Within r2SCAN+rVV10 with HSE06 band edges, Se on Te's site in Al2Te5 (space group C2/m) (site 4i at 0.18 0 0.61, in the growth that favours it most) is found to have a formation energy with Fermi level in mid gap of 0.13 eV. Within DFT (r2SCAN), the (110) facet of iron silicide FeSi₆₄ (space group P4̄3m, no. 215) (terminated by 16 Si, with 16 Si and 16 Si beneath, from the bulk band edges) is found to have an electron affinity of 4.7 eV.